Computed values

We ran r²SCAN with independent particles and HSE06's gap, where absorption reaches 1 per μm on LiSiSe (P$\bar{3}$m1, #164) and found that its photon energy at which absorption reaches 1 per μm is 1.21 eV. We ran r²SCAN+rVV10 with independent particles and G0W0's gap, where absorption reaches 1 per μm on Pt$_{5}$Hf$_{4}$SnS$_{20}$ (C2/m, #12) (gap: G0W0, wavelength: 1310, thickness: 500) (remark: by direct transitions alone, 0.27 eV above the indirect gap) and found that its photon energy at which absorption reaches 1 per μm is 2.31 eV. When La2Ti2O5S2 (I4/mmm) (gap: HSE06, wavelength: 589, thickness: 500) is calculated with r²SCAN with independent particles and HSE06's gap, where absorption reaches 1 per μm (remark: 0.72 eV above the gap), the photon energy at which absorption reaches 1 per μm is 2.79 eV. When Zr$_{12}$O$_{23}$ (P1, #1) (gap: G0W0, wavelength: 230, thickness: 500) is calculated with r²SCAN with independent particles and G0W0's gap, where absorption reaches 1 per μm (remark: by direct transitions alone, 0.13 eV above the indirect gap), the photon energy at which absorption reaches 1 per μm is 2.63 eV. When CsB3Se5 (P212121) is calculated with an independent-particle absorption spectrum (r²SCAN+rVV10, shifted to HSE06's gap) (remark: 0.38 eV above the gap), the photon energy at which absorption reaches 1 per μm is 3.08 eV. We ran r²SCAN with independent particles and G0W0's gap, where absorption reaches 1 per μm on Mg$_{6}$NbO$_{8}$ (Cmmm, #65) (remark: by direct transitions alone, 2.19 eV above the indirect gap) and found that its photon energy at which absorption reaches 1 per μm is 4.80 eV. When anti-bixbyite magnesium nitride is calculated with r²SCAN with independent particles and G0W0's gap, where absorption reaches 1 per μm, the photon energy at which absorption reaches 1 per μm is 3.32 eV. When LaSb3Te7Se2 (R3m) is calculated with an independent-particle absorption spectrum (r²SCAN, shifted to HSE06's gap) (remark: by direct transitions alone, 0.12 eV above the indirect gap), the photon energy at which absorption reaches 1 per μm is 0.57 eV. When RbErMgBr$_{6}$ (P312, #149) (gap: HSE06, wavelength: 589, thickness: 500) is calculated with r²SCAN+rVV10 with independent particles and HSE06's gap, where absorption reaches 1 per μm, the photon energy at which absorption reaches 1 per μm is 5.56 eV. When TiVO3 (R-3) (gap: HSE06, wavelength: 589, thickness: 500) is calculated with r²SCAN+U with independent particles and HSE06's gap, where absorption reaches 1 per μm (remark: by direct transitions alone, 0.26 eV above the indirect gap), the photon energy at which absorption reaches 1 per μm is 1.91 eV. When AgUS$_{3}$ (R3c, #161) is calculated with r²SCAN with independent particles and HSE06's gap, where absorption reaches 1 per μm, the photon energy at which absorption reaches 1 per μm is 1.24 eV. When KNbO$_{2}$ (P6$_{3}$/mmc, #194) is calculated with r²SCAN with independent particles and HSE06's gap, where absorption reaches 1 per μm (remark: by direct transitions alone, 0.40 eV above the indirect gap), the photon energy at which absorption reaches 1 per μm is 2.28 eV.